DFT results

rev-vdW-DF2//r2SCAN+rVV10 gives the reaction Ru(tmm)(CO)3 → Ru(tmm)(CO)2* + CO* (Ru(tmm)(CO)3 = tricarbonyl(trimethylenemethane)ruthenium) at a full inhibitor layer of imidazole (bound by imidazole → C3H3N2* + ½ H2; 3.9 per nm²), less one molecule per cell, on bare TiN(100) (1.78 nm² cell) (remark: not checked against measurements; from a constrained structure, not a true saddle; the inhibitors move aside, over an unknown barrier; the top may be a constrained point on the way into the layer) an energy of the transition state with respect to the separated reactants of 0.01 eV and a change in transition-state energy on inhibition, inhibited minus uninhibited, most favourable site on each surface of 0.31 eV.

ωB97M-V//r2SCAN+rVV10 gives an inhibitor layer of (dimethylamino)dimethyl(octyl)silane (bound by SiMe2(nOct)(NMe2) + H* → SiC10H23* + C2H7N) on amorphous HfO2 with 6.7×10¹⁴ OH/cm² (1.19 nm² cell) (remark: r2SCAN+rVV10 missed its lab check on layers' densities and losses; one patch of a glass that a learned potential made; sensitive to the site; this layer may not form) a differential reaction energy per molecule between coverages of 0 and 0.8 nm⁻² of -1.89 eV.

rev-vdW-DF2//r2SCAN+rVV10 predicts that the reaction Mo(PhEt)2 → Mo(PhEt)* + PhEt (Mo(PhEt)2 = bis(ethylbenzene)molybdenum) on amorphous SiO2 functionalized with 4.1 Si-CH3 groups per square nanometer (1.45 nm² cell) (remark: r2SCAN+rVV10 missed its lab check on barriers; a higher saddle may lie on the way; a lower path may exist; an unconfirmed saddle; may include the release of crowding strain; one patch of a glass that a learned potential made; the slab may have a lower form) has an activation barrier relative to the adsorbed state of 1.67 eV and an energy of the transition state with respect to the separated reactants of 1.03 eV.

optB88-vdW//r2SCAN+rVV10 predicts that the reaction HfCl4 → HfCl3* + Cl* at a full inhibitor layer of octylphosphonic acid (bound by OctPO3H2 → PC8H18O3* + ½ H2; 5.4 per nm²) on W(110) (clean surface) (1.48 nm² cell) (remark: not checked against measurements; a higher saddle may lie on the way; from a constrained structure, not a true saddle; includes a rearrangement of the surface; the inhibitors move aside, over an unknown barrier) has an energy of the transition state with respect to the separated reactants of 1.93 eV, an activation barrier relative to the adsorbed state of 2.58 eV and a change in transition-state energy on inhibition, inhibited minus uninhibited, most favourable site on each surface of 4.37 eV.

r2SCAN+rVV10 predicts that the reaction Ru(EtCp)2 → C14H17Ru* + H* (by C-H scission; Ru(EtCp)2 = bis(ethylcyclopentadienyl)ruthenium) at a full inhibitor layer of phenylphosphonic acid (bound by PhPO3H2 → PC6H6O3* + ½ H2; 1.9 per nm²) on Ru(0001) (clean surface) (1.57 nm² cell) has a d(C–H) of the reacting pair at the TS of 1.63 Å, a d(H–Ru) of the reacting pair at the TS of 1.65 Å and a d(C–Ru) of the reacting pair at the TS of 2.25 Å.